Calculated properties

[DD-PBE0 on HSE06 geometries] rutile TiO2 in P42/mnm, Ni on Ti's site, charge +1, spin 1/2, about C1 symmetry, nucleus: Ti with 6 O at 1.80 to 2.19 Å, 2.19 Å from the atom with the most spin (remark: not checked against measurements; this charge is never the stable one; the ground state is unsure): quadrupole coupling eQVzz/h of ⁴⁷Ti = 32.0 MHz